Computed values

(101)-oriented alpha-cristobalite SiO2 with a silanol number of 4.9 OH/nm2 (all single silanols), reaction O-SiH2(NMe2)* + H2O → O-SiH2(OH)* + HNMe2 (co-reactant's ligand exchange; following O-H* + SiH2(NMe2)2 → O-SiH2(NMe2)* + HNMe2; the grafted Si is bonded to one O of the surface), 1.63 nm² supercell by HSE06-D3(BJ)//r²SCAN+rVV10 with a ωB97M-V cluster correction (remark: r2SCAN+rVV10 missed its lab check on barriers) => ΔE‡ relative to the adsorbed reactants 0.71 eV, E(TS) − E(separated reactants) 0.01 eV, back-reaction barrier from the surface-bound products 0.78 eV, largest energy rise from any state to any later state along the reaction coordinate, including product desorption 0.71 eV
H-passivated Ge(001)-(2×1), reaction SnCl2(g) + H* → SnHCl2* (insertion in a surface bond) at a surface Ge atom, 2.56 nm² surface cell by HSE06-D3(BJ)//r²SCAN+rVV10 with a ωB97M-V cluster correction (remark: not checked against measurements; a lower path may exist) => activation energy with respect to the adsorbed reactant 1.60 eV, apparent barrier referenced to separated reactants 0.79 eV, reverse reaction barrier 1.53 eV, effective energy barrier (largest climb from any state to any later state on the path) 1.60 eV
H-terminated Si(111), reaction GeCl2(g) + H* → GeHCl2* (insertion in a surface bond) at a surface Si atom, 1.15 nm² surface cell by r²SCAN+rVV10 (remark: not checked against measurements) => activation energy with respect to the adsorbed reactant 1.03 eV, apparent barrier referenced to separated reactants 0.62 eV, reverse reaction barrier 1.59 eV, effective energy barrier (largest climb from any state to any later state on the path) 1.03 eV